First-principles data

compound	space group	method	intrinsic resistivity at 300 K [μΩ cm]
HfCuSn	F-43m	DFT-r2SCAN	24.4